Computed values

Task: estimate the r2SCAN+D3(BJ) result for CuAgBr<sub>2</sub> (space group P-4m2, tetragonal) (remark: doubtful: it includes the strain energy of another functional's geometry).
Answer: mixing enthalpy with respect to F-43m CuBr and F-43m AgBr 4.955 meV atom⁻¹